Calculated properties

| Crystal | Space group | Case | Theory | Remark | Result | experiment |
|---|---|---|---|---|---|---|
| L12 Fe3Ni | Pm-3m | - | DFT-PBEsol | - | density of states within about 0.2 eV of the Fermi energy 1.264 states/eV per atom; spin polarization near E_F -49.06 %; max. atomic spin moment m_s 2.538 Bohr magnetons | - |
| FeNi | No. 221 | - | DFT-PBEsol | - | density of states within about 0.2 eV of the Fermi energy 1.593 states/eV per atom; mean magnitude of the group velocity on the Fermi surface 2.619 10⁵ m/s; spin polarization near E_F -78.77 %; max. atomic spin moment m_s 2.715 Bohr magnetons | Fe0.5Ni0.5 (alloy, Fm-3m): ordered moment 2.6 μB (for Fe, neutron diffraction and magnetometry) |
| Al2CuGeTe5 | No. 156 | - | LDA+SOC | doubtful | density of states within about 0.2 eV of the Fermi energy 0.422 states/eV per atom | - |
| Ga4S3Se3 | No. 10 | - | PBE+D3(BJ) | doubtful | density of states within about 0.2 eV of the Fermi energy 0.150 states/eV per atom | - |
| AsInNi6 | No. 123 | +2.4% biaxial strain in (100), no Poisson relaxation | DFT-PBE | doubtful | density of states within about 0.2 eV of the Fermi energy 0.673 states/eV per atom | - |
| ZrTi2N3 | Immm | - | r2SCAN+rVV10 | - | density of states within about 0.2 eV of the Fermi energy 0.410 states/eV per atom | - |
| Se2Sn3 | No. 11 | - | WC | - | density of states within about 0.2 eV of the Fermi energy 0.236 states/eV per atom | - |
| Hf2Mo2CN | Cmmm | - | PW91 | - | density of states within about 0.2 eV of the Fermi energy 0.601 states/eV per atom | - |
| AlNbAs2Cl2 | P2/m | at 8 GPa | DFT (LDA) | - | density of states within about 0.2 eV of the Fermi energy 0.467 states/eV per atom | - |
| Zr7V | P-6m2 | - | BLYP | - | density of states within about 0.2 eV of the Fermi energy 0.988 states/eV per atom; spin polarization near E_F 6.32 %; max. atomic spin moment m_s 1.239 Bohr magnetons | - |
| CoFeNiPt | No. 25 | -0.8% [010] uniaxial strain | DFT (r2SCAN) | - | density of states within about 0.2 eV of the Fermi energy 0.824 states/eV per atom; mean magnitude of the group velocity on the Fermi surface 3.185 10⁵ m/s; spin polarization near E_F -64.96 %; max. atomic spin moment m_s 3.025 Bohr magnetons | - |
| Si2TiZr | No. 26 | - | WC | - | density of states within about 0.2 eV of the Fermi energy 0.293 states/eV per atom | - |
| AsBaPSn2 | No. 99 | at 1.5 GPa | DFT (LDA) | doubtful | density of states within about 0.2 eV of the Fermi energy 0.409 states/eV per atom | - |
| FeB-type TiSi | Pnma | at 20 GPa | DFT-PBEsol | - | density of states within about 0.2 eV of the Fermi energy 0.267 states/eV per atom | - |
| Pd3AgCuIn | P-6m2 | at 2.5 GPa | vdW-DF | - | density of states within about 0.2 eV of the Fermi energy 0.371 states/eV per atom | - |
| CdIn2Sb4Sn | No. 8 | - | DFT (r2SCAN) | doubtful | density of states within about 0.2 eV of the Fermi energy 0.022 states/eV per atom | - |